Al₃SbAs₂ (Imm2)
functional: HSE06
calculated minimum direct energy gap: 1.64 eV
calculated band-gap energy (incl. SOC): 1.53 eV

Bi₃Al₃W₂Se₁₃ (P312)
functional: HSE06+D3
calculated minimum direct energy gap: 1.18 eV
calculated band-gap energy (incl. SOC): 0.96 eV
density: 6.82 g cm⁻³
energy relative to competing phases: 101 meV per atom

Ni₂SnO₄ (Fd-3m)
functional: r2SCAN+U
calculated minimum direct energy gap: 1.31 eV

CsZn₂AlTe₄ (Ima2)
functional: HSE06+D3
calculated minimum direct energy gap: 2.93 eV
calculated band-gap energy (incl. SOC): 2.61 eV
density: 4.64 g cm⁻³
energy relative to competing phases: 82 meV per atom

Li₂NdCuOSeS (P4/nmm)
functional: HSE06
remark: 4f levels left out
calculated minimum direct energy gap: 3.07 eV

CsHfAsS (P2₁/m)
functional: HSE06
calculated minimum direct energy gap: 0.72 eV
calculated band-gap energy (incl. SOC): 0.71 eV

Rb2AgVSe4 (Fddd)
functional: HSE06
calculated minimum direct energy gap: 1.71 eV
calculated band-gap energy (incl. SOC): 1.54 eV

rhombohedral LaOF
functional: HSE06
calculated minimum direct energy gap: 5.85 eV
calculated band-gap energy (incl. SOC): 5.85 eV